Simulation summary

Compound  Functional  Remark  Energy penalty for substitutional occupancy by Cu relative to its most stable state there [eV]  Relative energy of the substitutional Cu–vacancy pair on Au sites, referenced to the most stable Cu state there [eV]  Interstitial or interstitialcy Cu defect energy, with the most stable Cu state there as zero [eV]
Cu diffusion along the Σ5 (310)[001] symmetric tilt grain boundary in fcc Au  PBEsol  the same calculation in r2SCAN missed its lab check  0.00  0.42  0.44